Simulation summary

ScGa2AlO6 (space group #146) | GGA-PBE | E_mix (ref. Ga3AlO6 and Sc3AlO6, both R3) 12.85 meV per atom